Computed values

Compound  Space group  Theory  Result
EuBi2O4Cl  P4/mmm  r2SCAN+rVV10  E$_{f}$ -2.10 eV atom⁻¹
PtBS$_{3}$  R$\bar{3}$  r2SCAN  theoretical density 5.68 g cm⁻³; ΔE vs. competing phases 54 meV/atom; E$_{coh}$ per atom 4.59 eV atom⁻¹
MnCu$_{6}$In intermetallic  R$\bar{3}$m  r2SCAN  calculated band gap 0.00 eV
SrSiTeO$_{6}$  P312  HSE06  total magnetic moment per atom 0.00 μB/atom
Ca2SiB7  Pnma  r2SCAN  total magnetic moment per atom 0.00 μB/atom
half-Heusler LiCdSb  -  r2SCAN  theoretical density 5.36 g cm⁻³; ΔE vs. competing phases -52 meV/atom; E$_{coh}$ per atom 2.21 eV atom⁻¹
potassium silver telluride KAgTe  P4/nmm  r2SCAN  theoretical density 4.97 g cm⁻³; ΔE vs. competing phases 26 meV/atom; E$_{coh}$ per atom 2.74 eV atom⁻¹
copper uranium oxide CuUO$_{4}$  P2$_{1}$/c  r2SCAN  maximum local moment m$_{max}$ 0.64 Bohr magnetons; J$_{s}$ 0.00 T; energy of the lowest non-ferromagnetic order relative to the ferromagnetic state -4 meV per magnetic atom